Computed values

dissociation of adsorbed CH3O into adsorbed CH3 and O on the Ni/Si-terminated NiSi(111) surface by RPBE//rev-vdW-DF2 (remark: not checked against measurements) → ΔE of reaction with adsorbates at infinite separation -1.27 eV
Al(acac)Cl* → AlCl* + acac* on the Al/Co-terminated CoAl(110) surface, acac: acetylacetonate by optB88-vdW//rev-vdW-DF2 (remark: this method puts whole depositions too far uphill; the program warned about an electronic state) → ΔE of reaction with adsorbates at infinite separation 0.64 eV